1. monoclinic V₃O₇(OH) in P2₁/m: r2SCAN+rVV10 lowest optical vibration at Γ 63 cm⁻¹, highest vibration at Γ, with the longitudinal shift 3688 cm⁻¹, static permittivity across the layers 4.98
2. cristobalite-type boron phosphate in I4̄: r2SCAN+rVV10 lowest optical vibration at Γ 249 cm⁻¹, highest vibration at Γ, with the longitudinal shift 1274 cm⁻¹
3. monoclinic FeV₂O₆ (iron vanadium oxide) in C2/c: r2SCAN+U lowest optical vibration at Γ 66 cm⁻¹
4. monoclinic Gd₂W₂O₉ (gadolinium tungsten oxide) in P2₁/c: r2SCAN+U lowest optical vibration at Γ 47 cm⁻¹
5. monoclinic Li₃ErI₆ (lithium erbium iodide) in C2: r2SCAN+rVV10 lowest optical vibration at Γ 46 cm⁻¹, highest vibration at Γ, with the longitudinal shift 260 cm⁻¹, mean frequency of the polar vibrations 121 cm⁻¹
6. monoclinic CdNpO₄ (cadmium neptunium oxide) in C2/m: r2SCAN meta-GGA lowest optical vibration at Γ 72 cm⁻¹
7. MgHg3Te4 in P-43m: r2SCAN+rVV10 lowest optical vibration at Γ 11 cm⁻¹, highest vibration at Γ, with the longitudinal shift 257 cm⁻¹, mean frequency of the polar vibrations 44 cm⁻¹
8. tetragonal CuInSnSe₄ (copper indium tin selenide) in I4̄: r2SCAN+rVV10 lowest optical vibration at Γ 63 cm⁻¹, top vibration frequency 237.8 cm⁻¹
9. tetragonal CaCdF₄ (calcium cadmium fluoride) in P4/mmm: r2SCAN+rVV10 lowest optical vibration at Γ 131 cm⁻¹, highest vibration at Γ, with the longitudinal shift 452 cm⁻¹
10. trigonal GeAs₄Te₇ in P3̄m1: r2SCAN+D4 lowest optical vibration at Γ -60 cm⁻¹, highest vibration at Γ, with the longitudinal shift 203 cm⁻¹
11. orthorhombic Ba₅In₄Sb₆ (barium indium antimonide) in Pmmn: r2SCAN+rVV10 lowest optical vibration at Γ 34 cm⁻¹, highest vibration at Γ, with the longitudinal shift 184 cm⁻¹, largest principal static permittivity 19.2
12. orthorhombic Li-Rh-Al compound LiRhAl₃ in Cmcm: r2SCAN+rVV10 lowest optical vibration at Γ 96 cm⁻¹, highest vibration at Γ, without the longitudinal shift 500 cm⁻¹
13. hexagonal Ca₃AgHf₃F₂₀ (calcium silver hafnium fluoride) in P6₃/m: r2SCAN meta-GGA lowest optical vibration at Γ -32 cm⁻¹
14. Mg3CdS4 in Pmn21: r2SCAN+rVV10 lowest optical vibration at Γ 54 cm⁻¹, highest vibration at Γ, with the longitudinal shift 423 cm⁻¹, mean frequency of the polar vibrations 255 cm⁻¹
15. monoclinic lutetium metaphosphate in Cc: r2SCAN+rVV10 lowest optical vibration at Γ 65 cm⁻¹, highest vibration at Γ, with the longitudinal shift 1335 cm⁻¹
16. triclinic Sc₇V₉O₂₄ (scandium vanadium oxide) in P1: r2SCAN+U lowest optical vibration at Γ 159 cm⁻¹